First-principles data

* Hf₂RhAu₃ [P4mm, tetragonal]: r2SCAN+SOC density of states N(E) averaged over approximately E_F ± 0.2 eV 0.420 states/eV per atom
* La₃PSe₂ [Immm, orthorhombic], (001) facet, 12.8-Å-thick slab: DFT (LDA) density of states N(E) averaged over approximately E_F ± 0.2 eV 0.518 states/eV per atom